First-principles data

the elementary step SiHOC(CH3)(CHC(CH3)(O))* → SiOC(CH3)(CHC(CH3)(O))* + H* over the Ni/Si-terminated NiSi(111) slab was studied in harmonic transition-state theory on rev-vdW-DF2 (remark: this method missed its lab check on barriers; the surface itself rearranges; the saddle has no imaginary mode on a rigid slab; the saddle is mainly another motion than the bond's breaking), where its log10 of the backward rate constant in site⁻¹ s⁻¹ at 300 °C and unit coverages equals 4.4.

the gold–thallium neutral-atom pair in isolation (lowest-energy electronic solution found, head-on encounter, energy as ECM) was studied in scalar-relativistic CCSD(T) (remark: not checked against measurements; lacks spin-orbit coupling, which matters here), where its r_min(E = 1 eV) equals 2.046 Å, its r_min(E = 3 eV) equals 1.965 Å, its r_min(E = 10 eV) equals 1.803 Å, its r_min(E = 30 eV) equals 1.593 Å and its r_min(E = 100 eV) equals 1.320 Å.

a lone tin adatom on monolayer MoS2 was studied in HSE06+D3(BJ)//r2SCAN+rVV10 (remark: the same calculation in r2SCAN+rVV10 missed its lab check on metal adatoms; functionals disagree on its spin), where its adsorption energy relative to the free atom (negative = bound) equals -1.359 eV.

The etch step (*O)2SiF2 + HF(g) + H2O(g) → (*O)SiF3 + *OH + H2O(g) (HF breaking the Si-O back bond, with H2O as the proton's relay) on α-quartz SiO2(0001) with a geminal silanol density of 9.7 × 10^14 OH/cm² (1.44 nm² slab cell) was studied in HSE06-D3(BJ)//r2SCAN+rVV10 (remark: r2SCAN+rVV10 missed its lab check on barriers; a higher saddle may lie on the way; a lower path may exist; the saddle covers only a later part of the step; the saddle covers only part of the step), where its Ea,rev (from the adsorbed products) equals 0.55 eV.